DFT results

[HISS] Al2Ga3NP4(010) [#8], film 3.7 angstroms in thickness: ionization potential (IP) = 6.7 eV
[hybrid DFT (HSE06)] Cd3BeS4(100) [#121], film 14.0 angstroms in thickness: ionization potential (IP) = 6.7 eV
[HSE06+D3(BJ)] RbKBrI [P4/mmm], (110) surface, 13.8 Å film: ionization potential (IP) = 6.5 eV
[r²SCAN+D3(BJ)-ATM] In4CdSb4S(11-20) [#160], film 4.5 angstroms in thickness: ionization potential (IP) = 5.1 eV